Computed values

Q: What does r2SCAN meta-GGA give for Pd8Zn2Si (Immm)?
A: The shortest Pd–Si distance is 2.34 Å, the shortest Pd–Zn distance is 2.65 Å and the shortest Pd–Pd bond length is 2.70 Å.

Q: What does r2SCAN meta-GGA give for BaSrTiO4 (I4mm)?
A: The shortest Ti–O distance is 1.96 Å, the shortest Ba–O distance is 2.60 Å and the shortest Sr–O distance is 2.65 Å.

Task: estimate the r2SCAN meta-GGA result for Ag5In (P-62m).
Answer: shortest Ag–Ag bond length 2.92 Å and shortest Ag–In distance 2.93 Å

Q: What does r2SCAN meta-GGA give for L21 Ru2TiAl?
A: The shortest Ru–Al distance is 2.62 Å and the shortest Ru–Ti distance is 2.62 Å.

Task: estimate the r2SCAN meta-GGA result for PbSnWO6 (P-31c).
Answer: shortest W–O distance 1.93 Å, shortest Sn–O distance 2.06 Å and shortest Pb–O distance 2.57 Å

Task: estimate the r2SCAN meta-GGA result for ZrMo2 Laves phase.
Answer: shortest Mo–Mo bond length 2.69 Å and shortest Zr–Mo distance 3.15 Å

Task: estimate the r²SCAN+rVV10 result for Cu3NpBr8 (R-3m).
Answer: shortest Cu–Br distance 2.51 Å and shortest Np–Br distance 2.77 Å

Task: estimate the r2SCAN meta-GGA result for CrCoNi2 (Pmmn).
Answer: shortest Ni–Ni bond length 2.46 Å, shortest Co–Ni distance 2.48 Å and shortest Cr–Co distance 2.49 Å

Q: What does r²SCAN+rVV10 give for K3Au3Cl8 (C2/c)?
A: The shortest Au–Cl distance is 2.30 Å and the shortest K–Cl distance is 3.13 Å.

Q: What does r²SCAN+U give for LiSrLa7Co2O16 (P1)?
A: The shortest Co–O distance is 1.82 Å, the shortest Li–O distance is 1.94 Å, the shortest La–O distance is 2.27 Å and the shortest Sr–O distance is 2.57 Å.

Task: estimate the r²SCAN+rVV10 result for C11H7N5 (Cc).
Answer: shortest C–H distance 1.08 Å, shortest C–N distance 1.16 Å, shortest N–N bond length 1.30 Å and shortest C–C bond length 1.38 Å

Task: estimate the r²SCAN+rVV10 result for Cs3GdP2S8 (P2_1).
Answer: shortest P–S distance 2.01 Å, shortest Gd–S distance 2.81 Å and shortest Cs–S distance 3.40 Å